DFT results

formula, space group, case, method, remark, energy of formation [eV/atom], measured
C1 Si2 Sn1, No. 42, -, PBE, -, 0.39, -
Co6 Ta1 W1, No. 187, -, PBE, -, -0.16, -
Ag1 Al3 Pt1 Rh1, No. 99, -, PBEsol, -, -0.70, -
ordered GaP0.5Sb0.5, No. 166, -, PET-OMat-S (machine-learned potential), -, -0.01, -
Ca3GeAs, Pm-3m, -, PBE, -, -0.52, -
Al1 Li2 Zn1, No. 216, 1:1 superlattice, PBEsol, -, -0.22, -
Cu2 In1 Sn1, No. 187, -, r2SCAN, -, 0.00, -
cubic ZrN, -, -, RPBE, -, -1.58, "formation enthalpy -88 kcal/mol (rock-salt, 298 K)"
Cu3Au-type Pt3Cd, -, -, LAK, doubtful: it includes the strain energy of another functional's geometry, -0.22, -
MgGeO3 ilmenite, -, -, PBEsol, -, -2.27, MgGeO3 (phase not stated): formation enthalpy -1208.3 kJ/mol (298 K)
K1 Li2 Sb1, No. 225, -, r2SCAN+D3(BJ), -, -0.66, -
Ga1 In1 N3 Sc1, No. 156, -, r2SCAN, doubtful: it includes the strain energy of another functional's geometry, -0.74, -
ordered AlSb0.75As0.25, No. 160, -, PET-MAD-S 1.6 (machine-learned potential), -, -0.32, -
ordered Ge0.25Si0.75, No. 160, -, PET-MAD-S 1.6 (machine-learned potential), -, 0.00, -
ordered InP0.5Sb0.5, No. 156, -, PBEsol, -, -0.07, -
Ga1 N3 Sc1 Y1, No. 156, -, PET-MAD-S 1.6 (machine-learned potential), -, -1.40, -
N2 S1 Zr2, No. 164, -, PBE, -, -1.72, -
WMoC, I41md, -, PET-OMat-S (machine-learned potential), -, -0.01, -
PdCu2Sn, P-6m2, -, r2SCAN, -, 0.09, -
Ga3 Ti1, No. 123, -, r2SCAN, -, -0.13, -
K3AgCl4, Pm-3m, -, r2SCAN, doubtful: it includes the strain energy of another functional's geometry, -1.76, -
B2 Sr1, No. 191, -, RPBE, -, 0.22, -
Al2 As2 In1 P1, No. 119, -, PBEsol+D3(BJ), -, -0.31, -
Mo3 Nb1, No. 65, -, PET-MAD-S 1.6 (machine-learned potential), -, -0.03, -
Hf2Au, I4/mmm, -, PBEsol, -, -0.45, -
KInS2, R-3m, -, PBE, -, -0.93, -
half-Heusler LiAlGe, -, -, SCAN, -, -0.33, -
ordered CoGe0.25Si0.75, No. 146, -, PBEsol, -, -0.61, -
Zr2NbCN2, P3m1, -, PBE, doubtful: it includes the strain energy of another functional's geometry, -1.34, -
Mo2 Ru1 W1, No. 225, -, PBE, -, 0.19, -
periclase (MgO), -, -, PBE+D3, -, -2.79, "formation enthalpy -143.84 kcal/mol (fcc, 298 K)"
Ge1 Mo1 W1, No. 156, -, r2SCAN, -, 0.40, -